DFT results

According to r2SCAN+SOC, a neutral Si vacancy (V(Si)) (5-fold site) in ordered LaPt2Ge0.5Si1.5 (space group P-4m2, No. 115) (30-atom supercell, referenced to the pure elements) (remark: doubtful: it includes the strain energy of another functional's geometry) has a formation energy of 2.55 eV.

At the LAK level, Sc-site Ti (Ti(Sc)) (next to 4 Pt and 4 Rh) in PtRh2Sc3 (space group P4/mmm, No. 123) (Ti doping level: 16.7%) shows a density of states within about 0.4 eV of the Fermi level of 0.648 states/eV per atom.

At the r2SCAN level, a (100) slab of Co2Ge3O8 (space group C2/m, No. 12) (14.3-Å-thick slab) (remark: doubtful: the cells may be in different spin or electronic states, so their differences needn't come from the stated change) shows an electron affinity of 3.87 eV.

According to rev-vdW-DF2, Ca3Pd8Au (space group Cm) has a density of states within about 0.4 eV of the Fermi level of 0.572 states/eV per atom.

According to HSE06, Na-site Ca (Ca(Na)) (site 2 of 3) in PdNa2O3 (space group C2/m, No. 12) (sublattice concentration 1/12) (remark: doubtful: a missing or small moment may come from starting with too little spin, or none) has a calculated widest gap near the Fermi level of 2.433 eV and a calculated gap between filled and empty levels of 0.000 eV.

According to HSE06, a (100) slab of orthorhombic perovskite HfCaS3 (10.4-Å-thick slab) has an ionization potential of 6.73 eV.

According to r2SCAN+D3(BJ)-ATM+SOC, Al6Cu5Rh (space group Cmmm, No. 65) has a density of states within about 0.4 eV of the Fermi level of 0.173 states/eV per atom.

At the r2SCAN level, ordered Hf0.25Zr0.75TiMnRu (space group P-43m, No. 215) (remark: doubtful) shows a volume of 15.6 Å³ per atom.

At the PBEsol+D3 level, a (11-20) slab of In4NP3 (space group P3m1, No. 156) (6.0-Å-thick slab) shows an electron affinity of 4.38 eV.

According to r2SCAN, a neutral Zr interstitial in ZrPS (space group C2/m) (30-atom cell, from the pure elements) has a formation energy of 0.79 eV.

According to r2SCAN+D3(BJ)-ATM, V3S4 (space group P63/m, No. 176) has a density of states within about 0.4 eV of the Fermi level of 0.506 states/eV per atom.

According to HSE06, the neutral Al self-interstitial (Al(i)) in Al2Cu3CoHf2 (space group P3m1, No. 156) (32-atom supercell, referenced to the pure elements) (remark: doubtful: it includes the strain energy of another functional's geometry) has a formation energy of 0.35 eV.